DFT results

With PBEsol, we obtain for a (11-20)-oriented surface of Sb1 Sc1 (space group P6$_3$/mmc) (film 4.1 angstroms in thickness) a computed minimum vertical band gap of 0.675 eV. With HISS, we obtain for a (11-20)-oriented surface of ilmenite-type ZnSiO$_3$ (space group R-3) (film 4.8 angstroms in thickness) a computed minimum vertical band gap of 5.566 eV. Calculations on a (11-20)-oriented surface of Al1 Ge1 P1 (space group P3m1) (film 3.9 angstroms in thickness) with HSE06 yield a computed minimum vertical band gap of 1.686 eV. With r2SCAN+D3(BJ), we obtain for a (100)-oriented surface of Ac1 O1 P1 Zn1 (space group P4/nmm) (film 18.3 angstroms in thickness) a computed minimum vertical band gap of 1.187 eV.